DFT results

According to DFT-HSE06, Br1 N1 Sr2 (R-3m) has a theoretical bandgap energy of 2.88 eV.

At the DFT-HSE06 level, Ce1 Cs2 P2 S7 (C2) shows a theoretical bandgap energy of 3.32 eV.

According to DFT-HSE06, F8 Mo1 V2 (C2/m) has a theoretical bandgap energy of 0.33 eV.

According to DFT-HSE06, Cl6 Co1 Cu1 Tl1 (P1) has a theoretical bandgap energy of 1.29 eV.

At the DFT-r2SCAN level, Rb2HAsO4·6H2O (Cc) shows a theoretical bandgap energy of 4.98 eV.

According to DFT-HSE06, C28H18N6O10Zn2 (P-1) has a theoretical bandgap energy of 3.24 eV.

According to DFT-r2SCAN, MnCmSe3 (Cmcm) has a theoretical bandgap energy of 0.00 eV.

At the DFT-HSE06 level, Cs3 Ge1 Te3 (C2/c) shows a theoretical bandgap energy of 1.92 eV.

According to DFT-HSE06, Ag1 Br6 K1 Sc1 (C2) has a theoretical bandgap energy of 1.12 eV.

According to DFT-HSE06, Fe3 Ge2 Ni1 Zr3 (P-62m) has a theoretical bandgap energy of 0.00 eV.

According to r2SCAN+rVV10, ordered FeTe0.25Se0.75 (Amm2) has a theoretical bandgap energy of 0.59 eV.

At the DFT-HSE06 level, Cs6AmS4 (P63mc) shows a theoretical bandgap energy of 1.17 eV.

According to r2SCAN+rVV10, RbSc2Br6 (C2/m) has a theoretical bandgap energy of 0.75 eV.

According to DFT-HSE06, Ag4B9Se9 (P-1) has a theoretical bandgap energy of 1.73 eV.

At the DFT-r2SCAN level, La1 Mg11 (I4_1/amd) shows a theoretical bandgap energy of 0.00 eV.

According to DFT-r2SCAN, Cu1 Ga2 Se4 (P-42m) has a theoretical bandgap energy of 0.00 eV.

At the DFT-r2SCAN level, As2 O7 Zr1 (Pnnm) shows a theoretical bandgap energy of 4.32 eV.

At the DFT-HSE06 level, Cl6 Cu2 Li1 Pd1 (P1) shows a theoretical bandgap energy of 0.75 eV.

According to DFT-r2SCAN, lacunar spinel AlMo4S8 (F-43m) has a theoretical bandgap energy of 0.32 eV.

At the DFT-HSE06 level, rubinite (Ca3Ti2Si3O12) shows a theoretical bandgap energy of 3.12 eV.

According to DFT-HSE06, F6 Ni1 Sr1 (R-3) has a theoretical bandgap energy of 4.48 eV.

According to DFT-HSE06, Ca2 Na1 O6 Pu1 (P2_1/c) has a theoretical bandgap energy of 3.31 eV.

At the DFT-r2SCAN level, Ag2 In1 Sr1 Zn1 (Imm2) shows a theoretical bandgap energy of 0.00 eV.

At the DFT-r2SCAN level, Ca2 Co2 N1 P2 (C2/m) shows a theoretical bandgap energy of 0.00 eV.